Within r²SCAN, Ba₂CaC₆O₆N₆ [R-3, rhombohedral] is found to have an enthalpy of formation of -1.38 eV atom⁻¹. CeO [Fm-3m] was studied in r2SCAN+rVV10, where its atomic volume equals 15.5 Å3/atom. Na₂Se₂O₇ [P-1, triclinic] was studied in r2SCAN, without spin-orbit coupling, over all directions, where its electron effective mass equals 0.65 m_e. Within r²SCAN, clinobarylite (BaBe₂Si₂O₇) is found to have a phonon mean free path at which the normalized cumulative κ_L reaches 0.5 (BTE with r2SCAN, T = 300 K) of 21.6 nm, a direction-averaged phonon thermal conductivity of the isotopically pure crystal at 300 K from the Boltzmann transport equation with r2SCAN of 5.86 W m⁻¹ K⁻¹ and a 4-phonon to total scattering rate ratio for heat-carrying modes (phonon BTE, r2SCAN, 300 K) of 5.4 %.